crystal & case & functional & remark & thermochemical threshold Eth(0 K) [eV] \\
\hline
gas-phase dissociative electron attachment e⁻ + SeH(NEtMe) → Se(NEtMe) + H⁻ & - & r2SCAN-D4//ωB97X-D3(BJ) & not checked against measurements & 1.93 \\
dissociative attachment of a free electron to SiH2ClI (gas phase, products SiH2I⁻ and Cl) & - & B2GP-PLYP-D3(BJ)//ωB97X-D3(BJ) & not checked against measurements & 2.45 \\
gas-phase dissociative electron attachment e⁻ + SiMe2(tBu) → SiMe(tBu) + CH3⁻ & - & r2SCAN-D4//ωB97X-D3(BJ) & not checked against measurements & 2.97 \\
the gas-phase dissociative ionization e⁻ + PH2(SMe) → PH(SMe)⁺ + H + 2 e⁻ & - & r2SCAN-D4//ωB97X-D3(BJ) & not checked against measurements & 10.72 \\
gas-phase ion-pair formation e⁻ + SiMe(SH) → SiMe⁺ + SH⁻ + e⁻ & - & B2GP-PLYP-D3(BJ)//ωB97X-D3(BJ) & not checked against measurements & 8.52 \\
the gas-phase ion-pair formation e⁻ + W(O)Me → WMe⁺ + O⁻ + e⁻ & - & r2SCAN-D4//ωB97X-D3(BJ) & not checked against measurements & 13.29 \\
gas-phase ion-pair formation e⁻ + AsMe2 → AsMe⁺ + CH3⁻ + e⁻ & - & B2GP-PLYP-D3(BJ)//ωB97X-D3(BJ) & not checked against measurements & 11.07 \\
the gas-phase dissociative electron attachment e⁻ + SnO(OH) → Sn(OH) + O⁻ & - & PBE0-D3(BJ)//ωB97X-D3(BJ) & not checked against measurements & 2.14 \\
gas-phase ion-pair dissociation e⁻ + C2F2 → C2F⁺ + F⁻ + e⁻ & parent molecule: difluoroacetylene & ωB97M-V//ωB97X-D3(BJ) & not checked against measurements & 13.04 \\
C2H⁺ + CN + 2e⁻ channel in electron ionization of gas-phase HC3N & parent molecule: cyanoacetylene & ωB97M-V//ωB97X-D3(BJ) & - & 18.32 \\
the gas-phase ion-pair formation e⁻ + SiH2(tBu) → SiH2⁻ + tBu⁺ + e⁻ & - & B2GP-PLYP-D3(BJ)//ωB97X-D3(BJ) & not checked against measurements & 8.08 \\
the gas-phase dissociative ionization e⁻ + GeHMe → GeMe⁺ + H + 2 e⁻ & - & CCSD(T)//ωB97X-D3(BJ) & not checked against measurements & 9.92 \\
gas-phase dissociative electron attachment e⁻ + Al(C5Me5)Me2 → Al(C5Me5)Me + CH3⁻ & - & ωB97M-V//ωB97X-D3(BJ) & not checked against measurements & 3.33 \\
dissociative attachment process e + ZnHBr → H⁻ + ZnBr in the gas phase & - & B2GP-PLYP-D3(BJ)//ωB97X-D3(BJ) & not checked against measurements & 2.71 \\
the gas-phase dissociative ionization e⁻ + SnHI → SnI⁺ + H + 2 e⁻ & - & ωB97M-V//ωB97X-D3(BJ) & not checked against measurements & 9.50 \\
Rh(NH2)⁺ + NH2 + 2e⁻ channel in electron ionization of gas-phase Rh(NH2)2 & - & r2SCAN-D4//ωB97X-D3(BJ) & not checked against measurements & 10.33 \\
reaction CoF2(OH)(g) + e⁻ → CoF2(g) + OH⁻(g) & - & CCSD(T)//ωB97X-D3(BJ) & not checked against measurements & 0.46 \\
formation of the Co(CO)2⁺/SiCl3⁻ ion pair in electron collisions with free Co(SiCl3)(CO)2 molecules & - & r2SCAN-D4//ωB97X-D3(BJ) & not checked against measurements; a ground state's spin is unsure & 6.72 \\
gas-phase dissociative ionization e⁻ + Ta(NtBu)(NMe2)3 → Ta(NtBu)(NMe2)2⁺ + NMe2 + 2 e⁻ & - & ωB97M-V//ωB97X-D3(BJ) & not checked against measurements & 9.94 \\
the gas-phase dissociative ionization e⁻ + RhCl(CO) → RhCl + CO⁺ + 2 e⁻ & - & ωB97M-V//ωB97X-D3(BJ) & not checked against measurements; a ground state's spin is unsure & 15.92 \\
gas-phase dissociative electron attachment e⁻ + Si(vinyl)Cl → Si(vinyl) + Cl⁻ & - & r2SCAN-D4//ωB97X-D3(BJ) & not checked against measurements & 0.86 \\
the gas-phase dissociative electron attachment e⁻ + ZnCl(OH) → ZnCl⁻ + OH & - & PBE0-D3(BJ)//ωB97X-D3(BJ) & not checked against measurements & 1.91 \\
the gas-phase ion-pair formation e⁻ + FeCpH → FeCp⁺ + H⁻ + e⁻ & - & B2GP-PLYP-D3(BJ)//ωB97X-D3(BJ) & not checked against measurements & 9.21 \\
the gas-phase dissociative electron attachment e⁻ + MoBr(CO)2 → Mo(CO)2⁻ + Br & - & CCSD(T)//ωB97X-D3(BJ) & not checked against measurements; a ground state's spin is unsure & 2.26 \\